Computed values

Ti2MoPd in Fm-3m, (110) surface, 11.0 Å film by LDA => density of states within about 0.2 eV of the Fermi level 0.782 states/eV per atom
TlCaI₃, lead replacing thallium (PbTl) in a sheet, 1 out of 6 by HSE06 => substitution energy 1.5 eV
monoclinic Zr₄SiC₂ in P2₁/m, no. 11, neutral zirconium vacancy defect (VZr) (4-fold site), 28-site supercell by r2SCAN => density of states within about 0.4 eV of the Fermi level 0.494 states/eV per atom
hexagonal HfPd₆Ge₄ in P-6m2, no. 187 by HISS => calculated band gap 0.0 eV
monoclinic NiPdScSi₃ in C2/m, no. 12, silver replacing palladium (AgPd), 1 out of 8 by r2SCAN+SOC => density of states within about 0.4 eV of the Fermi level 0.370 states/eV per atom
tetragonal Sn₆Ru₄Y in I-42m, no. 121, bismuth replacing tin (BiSn) (site 1 of 2), 1 out of 18 by r2SCAN => density of states within about 0.4 eV of the Fermi level 0.500 states/eV per atom
monoclinic Eu₂CN₂Cl₂ (1 0 0) surface in C2/m, no. 12, 9.4 Å thick layer by r2SCAN => electron affinity 1.3 eV
Heusler FeCo2Ge in Fm-3m, Pt substituting for Ge, 25% Pt by PBEsol+DMFT => largest lasting moment of a d shell in the paramagnet 2.625 μB, largest instantaneous moment of a d shell 2.813 μB
Be2Si2As3P in Pm by LDA (remark: doubtful: it includes the strain energy of another functional's geometry) => energy of mixing from BeSiP2 and BeSiAs2 in the Pmn21 structure 2.463 meV/atom
orthorhombic Sc₃Se₂S (0 0 1) surface in Immm, no. 71, 5.7 Å thick layer by LDA => work function 3.5 eV
rhombohedral TaHf₂VC₄ in R-3m, no. 166, neutral vanadium vacancy defect (Va_V), 32-site supercell by AM05 => density of states within about 0.4 eV of the Fermi level 0.317 states/eV per atom
Mg2SiO4 in P-3m1, Ga substituting for Si, 1 in 6 by PBEsol => substitution energy 5.6 eV
NaCuF3 in Pnma by r2SCAN => volume 12 Å³ per atom
orthorhombic VMoW₂Se₈ in Pmm2, no. 25, neutral tungsten vacancy defect (Va_W) (site 2 of 2), relative to the pure elements, supercell of 24 atoms by rVV10 => formation energy 4.0 eV
Ca2SnS4 in Pbam by PBEsol => calculated band gap 0.7 eV [experiment: Ca2SnS4 (orthorhombic): band gap 2.32 eV]
hexagonal AlTi₄C₂S (11-20) surface in P-6m2, no. 187, 7.8 Å thick layer by PET-MAD-S 1.6 (machine-learned potential) => surface energy 2.4 J/m²
rhombohedral Ti₃LiO₆ in R3, no. 146, neutral titanium vacancy defect (VTi) (site 3 of 3), relative to the pure elements, supercell of 40 atoms by mBEEF (remark: doubtful: it includes the strain energy of another functional's geometry) => formation energy 2.6 eV
rhombohedral FeMn₃Hf₂ in R-3m, no. 166, neutral antisite manganese on the iron sublattice (MnFe), 24-site supercell by HSE12 (remark: doubtful: the average over energy may be far from the value at the Fermi level itself, and can even change the other way) => density of states within about 0.4 eV of the Fermi level 0.262 states/eV per atom
GeF2 in P212121, Bi substituting for Ge, 1 in 8 by r2SCAN+rVV10 => net spin moment of the cell 1 μB, largest spin moment on one atom 0.270 μB
In2B2Sb3As in Cm by v2-sregTM => density of states within about 0.4 eV of the Fermi level 0.183 states/eV per atom
trigonal Pt₂Rh₇ in P-31m, no. 162 by MACE-MPA-0 (machine-learned potential) => formation energy 0.0 eV per atom
RuRhAlSi in F-43m, neutral Al vacancy, 32-atom cell, from the pure elements by SCAN (remark: doubtful: it includes the strain energy of another functional's geometry) => formation energy 1.1 eV
monoclinic Sn₃GaPt₂Ca₂ (0 1 0) surface in Cm, no. 8, 10.9 Å thick layer by r2SCAN => density of states within about 0.2 eV of the Fermi level 0.331 states/eV per atom
monoclinic Ga₆Te₄SeS in Cm, no. 8, free-standing 2D crystal, 1 layer thick by HSE06+D3(BJ) (remark: doubtful) => electron affinity 3.4 eV
Y2Pd2Si in C2/m by PBEsol+DMFT => largest lasting moment of a d shell in the paramagnet 0.016 μB, largest instantaneous moment of a d shell 0.754 μB, mass enhancement of the quasiparticles 1.006
perovskite NiKF₃ in Pm-3m, no. 221 by vdW-DF2 => largest spin moment on one atom 1.586 μB [experiment: ordered moment 1.9 μB (perovskite, for Ni, neutron diffraction)]
hexagonal MoVN₂ in P-6m2, no. 187 by HSE12s => density of states within about 0.2 eV of the Fermi level 0.418 states/eV per atom, mean Fermi velocity 4.968 10⁵ m/s
monoclinic Mo₁₀Ta (1 1 0) surface in C2/m, no. 12, 12.4 Å thick layer by r2SCAN => density of states within about 0.2 eV of the Fermi level 0.698 states/eV per atom
L12 Cu₃Pt, cadmium replacing copper (CdCu), 1 out of 24 by PET-OMat-S (machine-learned potential) => substitution energy 0.1 eV
orthorhombic Zn₃HgBeTe₅ (1 0 0) surface in Imm2, no. 44, 6.4 Å thick layer by r2SCAN => ionization potential 5.1 eV
Fr3CuAg2Sb2 in C2/m by r2SCAN+SOC => volume 38 Å³ per atom
orthorhombic La₂O₃ in Pnma, no. 62 by HSE06 => formation energy -3.5 eV per atom [experiment: La2O3 (hexagonal, P-3m1): formation enthalpy -428.7 kcal/mol (298.15 K)]